DFT results

According to RPBE//r²SCAN+rVV10, the etch step (*O)3Si(OH) + HI(g) → (*O)3SiI + H2O(g) (HI replacing OH) on a-SiO2 surface, OH coverage 4.1 nm⁻² (initial d(Si–O) = 1.59, 1.61, 1.64, 1.65 Å at one Si site, 1.45 nm² supercell) (remark: r2SCAN+rVV10 missed its lab check on barriers; a lower path may exist; one patch of a glass that a learned potential made; one site of one small amorphous model; the surface is metastable, as it has a lower form) has an E_a from the adsorbed state of 1.60 eV, a TS energy relative to separated reactants of 1.55 eV and an energy barrier of the back reaction from the adsorbed products of 1.03 eV.
At the HSE06-D3(BJ)//r²SCAN+rVV10 level, the reaction O-[C3H9Si]* + Ru(EtCp)2 → O-Ru(EtCp)* + [C3H9Si]EtCp (Ru(EtCp)2 = bis(ethylcyclopentadienyl)ruthenium) at a full inhibitor layer of (dimethylamino)trimethylsilane (bound by SiMe3(NMe2) + H* → SiC3H9* + C2H7N; 3.9 per nm²) on amorphous Ta2O5 surface bearing 4.7 OH groups per nm² (lateral cell area: 1.27 nm²) (remark: not checked against measurements; crowded by its periodic images; from a constrained structure, not a true saddle; one patch of a glass that a learned potential made; the slab has a lower form) shows an activation barrier relative to the adsorbed state of 6.71 eV.
At the RPBE//r²SCAN+rVV10 level, the reaction BCl3(g) → BCl2* + Cl* (dissociative adsorption) at two bonded surface atoms (bare Si and bare Si) on Si(110) with H termination away from the reaction site (1.25 nm² slab cell) (remark: r2SCAN+rVV10 missed its lab check on barriers; a barrierless path may exist) shows an E_a from the adsorbed state of 0.13 eV, a transition state energy with respect to the isolated reactants of 0.34 eV, a reverse reaction barrier of 1.62 eV and an overall activation energy, largest rise from any state to a later one of 0.34 eV.
At the RPBE//r²SCAN+rVV10 level, the etch step (*Ge)2(*GeH)GeH + H2O(g) + H2O(g) → (*Ge)2(*GeH)Ge(OH) + H2(g) + H2O(g) (H2O replacing H, with a second H2O as the proton's relay) on Ge(100)-(2×1), with one H on each dimer atom (1.28 nm² cell) (remark: r2SCAN+rVV10 missed its lab check on barriers) shows an E_a (from the adsorbed state) of 1.60 eV, a barrier height relative to the separated reactants of 1.69 eV, an energy barrier for the back reaction from the adsorbed product complex of 1.60 eV and an overall E_a (max. rise from any state to a later one, incl. desorption) of 1.69 eV.